{"compound": "AuYSb", "space_group": "P6₃/mmc, hexagonal", "system": "197Au Mössbauer spectrum", "method": "r²SCAN", "quadrupole splitting ΔE_Q of Au [mm/s]": -0.77, "electric field gradient (EFG) V_zz at gold nuclei [×10²¹ V/m²]": -7.25, "gold electric field gradient (EFG) asymmetry parameter": 0.00}
{"compound": "AgSn₄P₆O₂₄", "space_group": "P1̄, triclinic", "system": "calculated at 300 K", "method": "r²SCAN", "phonon frequency below which 90% of the heat is carried [1/cm]": 167}
{"compound": "C₆N₂Se₂S₂Cl₂", "space_group": "P2₁/c, monoclinic", "method": "r2SCAN+rVV10 shifted to the HSE06 gap", "α_dir(589 nm) [per μm]": 30}
{"compound": "Lu on AlN(0001)", "method": "r²SCAN", "specific interface energy γ_i [J/m²]": 0.30}